compound	symmetry	case	measured	method	remark	result
Cl<sub>4</sub>K<sub>2</sub>S	#139	-	-	SevenNet-l3i5 (machine-learned potential)	-	arithmetic mean of the Voigt and Reuss shear moduli 5.45 GPa; VRH Young's modulus 13.81 GPa; elastic stiffness constant C<sub>11</sub> 23.86 GPa; elastic stiffness constant C<sub>12</sub> 3.85 GPa; elastic stiffness constant C<sub>13</sub> 4.17 GPa; elastic stiffness constant C<sub>33</sub> 17.81 GPa
cubic boron nitride	-	biaxially strained by -0.5% in the (111) plane	unstrained BN (cubic, F-43m): band gap 6.4 eV	GLLB-SC	-	calculated energy gap 6.62 eV
ordered Si<sub>0.5</sub>Sn<sub>0.5</sub>O<sub>2</sub>	#65	-	-	PBEsol	without LO-TO splitting	highest optical phonon frequency at Γ 826 cm⁻¹
Ba<sub>2</sub>KO<sub>5</sub>Sb	#71	-	-	PBEsol	-	lowest q = 0 optical phonon frequency ν<sub>opt</sub> (minus sign if imaginary) 37.51 cm⁻¹; relative permittivity ε<sub>r</sub> (electronic contribution, averaged over directions) 3.876; zero-frequency electronic refractive index (directional average) 1.969
Al<sub>2</sub>MoRu<sub>3</sub>	#123	-	-	PBEsol	-	B<sub>0</sub> 243 GPa
CoIn<sub>2</sub>Sn	#194	-	-	PBEsol	-	calculated density 8.490 g cm⁻³; ⟨d<sub>NN</sub>⟩ 2.709 Å; a 4.635 Å; unit-cell edge length c 8.562 Å; average nearest-neighbor distance at the 11-coordinate In site 3.013 Å
F<sub>4</sub>N<sub>2</sub>V	#2	-	-	LDA	doubtful: it includes the strain energy of another functional's geometry	enthalpy of formation -2.06 eV/atom
Sc2Hf2O5Se2	I4/mmm	-	-	HSE06	-	calculated energy gap 2.31 eV
ordered Al<sub>0.5</sub>In<sub>0.5</sub>NbO<sub>4</sub>	#8	-	-	PET-OMAD-S (machine-learned potential)	-	B<sub>0</sub> 165 GPa
Ag<sub>5</sub>Pd	#10	-	-	optB88-vdW	-	electronic density of states near the Fermi level (within about 0.4 eV) 0.264 states/eV per atom
AlO<sub>3</sub>Ti	#148	-	-	PBEsol	without LO-TO splitting	highest optical phonon frequency at Γ 714 cm⁻¹
Br<sub>3</sub>ClIn<sub>2</sub>Se	#42	-	-	SCAN+rVV10	-	enthalpy of formation -0.63 eV/atom